First-principles data

Within LDA, polar orthorhombic (Pca21) HfO2 with Ce on 12.5% of the cation sites ((001) film, equibiaxial strain -2%, one SQS realization, cell contents Hf28Ce4O64) (remark: not checked against measurements) is found to have a lattice constant a of 5.114 Å, a lattice constant b of 4.932 Å and a lattice constant c of 5.138 Å.
rs-Al0.67Sc0.33N with 2.08 cation% Ca and 2.08 cation% Ti (no applied stress, one SQS realization with cell contents Al30Sc16TiCaN48) was studied in r2SCAN+rVV10 (remark: not checked against measurements), where its lattice constant a equals 4.235 Å.
Within r2SCAN+rVV10, the Ruddlesden–Popper (RP) compound Ba5Sn4O13 (unstressed I4/mmm phase, ideal Ruddlesden-Popper setting with a ≤ b) is found to have a lattice constant a of 4.129 Å, a lattice constant b of 4.129 Å, a lattice constant c of 37.989 Å and a volume per formula unit of 323.76 Å³.
polar orthorhombic (Pca21) Hf0.5Zr0.5O2 with Al on 3.12% of the cation sites and H on 1.56% of the anion sites (stress-free, one quasi-random Zr16Hf15AlO63H cell) was studied in HSE06 (remark: not checked against measurements), where its lattice constant a equals 5.255 Å, its lattice constant b equals 5.032 Å and its lattice constant c equals 5.055 Å.